Crystal  Symmetry  Case  Functional  Remark  ²⁷Al principal hyperfine constant Aii (smallest in magnitude) [MHz]  ²⁷Al principal hyperfine constant Aii (middle in magnitude) [MHz]  ²⁷Al principal hyperfine constant Aii (largest in magnitude) [MHz]
alpha-Al2O3  R-3c  Hf on Al's site next to a vacancy of O, charge -2, spin 1/2, about C1 symmetry, nucleus: Al with 3 O at 1.92 to 2.08 Å, 2.63 Å from the atom with the most spin  HSE06 hybrid DFT  the isotropic part lacks core polarization  268  270  318
wurtzite aluminium nitride  P6₃mc, hexagonal  Zr–Mg defect pair (ZrAl–MgAl), charge -1, spin 1/2, about Cs symmetry, nucleus: Al with 4 N at 1.83 to 1.90 Å, 3.13 Å from the atom with the most spin, mean of 2 alike  HSE06 hybrid DFT  the isotropic part lacks core polarization  5.26  5.35  8.47